Calculated properties

At the PET-MAD-S 1.6 (machine-learned potential) level, Cu₄Si in I4/m (+2.25% uniaxial strain along [001]) (remark: without LO-TO splitting) shows a maximum zone-center phonon frequency (no LO-TO splitting) of 280 cm⁻¹.
According to DFT-r2SCAN, ordered FrKBr₁.₅Cl₀.₅ in Pm has a maximum zone-centre phonon frequency ω_max of the modelled cell of 126.1 cm⁻¹ and a mixing energy relative to FrKCl₂ and FrKBr₂ in the R3̄m structure of 3.285 meV/atom.
According to DFT-r2SCAN, Cu₃Zn₂Al in Cmmm has a lowest optical phonon frequency at Γ (imaginary shown as negative) of 28.70 cm⁻¹.
According to PBEsol+DMFT, D022 TaNi₃ has a largest long-lived d-shell local moment in the paramagnetic state of 0.031 μ_B, a largest unscreened (instantaneous) d-shell local moment of 1.034 μ_B and a mass enhancement m*/m of 1.188.
According to DFT-r2SCAN, ordered Ga₀.₇₅Al₀.₂₅N in P3m1 (-1.2% biaxial strain in the (0001) plane) has an energy relative to the unstrained structure of 4.910 meV/atom and an avg. in-plane stress (+ = tension) of -5.751 GPa.
At the DFT-r2SCAN level, TaVAl in Imma shows an electron-phonon coupling constant λ of 0.489 and an electron mean free path λ (300 K) of 3.591 nm.
According to mBEEF, MgCu₂SiSTe₃ in Cm (remark: doubtful: it includes the strain energy of another functional's geometry) has a formation energy per atom of -0.43 eV/atom.
According to PBEsol+D3(BJ), CuAl₅O₈ in F4̄3m has a volume of 9.1 A^3/atom.
At the BEEF-vdW level, MgGa2Se2Te2 in C2 (+1% biaxial strain in the (100) plane) shows an energy relative to the unstrained structure of 0.741 meV/atom and an avg. in-plane stress (+ = tension) of 0.429 GPa.
According to DFT-r2SCAN, MgSn₈ in I4/mmm (on the lattice of MgIn8) (remark: without LO-TO splitting) has a maximum zone-center phonon frequency (no LO-TO splitting) of 176 cm⁻¹.
According to SCAN, Al3BP4 in P63mc (remark: doubtful: it includes the strain energy of another functional's geometry) has a formation energy per atom of -0.54 eV/atom.
According to DFT-HSE06, hafnon (HfSiO₄) (+3% shear strain between [110] and [001]) has a calculated band gap of 6.73 eV. Experiment gives unstrained HfSiO4 (amorphous) a band gap of 6.0 eV.